1. complex of one oxygen vacancy and 2 fluorine atoms near the a-HfO₂/a-SiO₂ interface, 2.0 Å into the amorphous HfO2 from interface 1: DFT (r2SCAN) (remark: one site in one model; shallow levels aren't counted) stable charge with the Fermi level at the VBM of amorphous HfO2 2 e, stable charge with the Fermi level at the CBM of amorphous HfO2 0.00 e